First-principles data

compound & case & functional & highest long-lived on-site d-electron moment in the paramagnetic (PM) phase [Bohr magnetons] & largest instantaneous d-shell magnetic moment [Bohr magnetons] & quasiparticle mass enhancement \\
\hline
antiperovskite Ti3AlN & +2.4% uniaxial strain along [001] & PBEsol+DMFT & 0.208 & 1.615 & 1.268 \\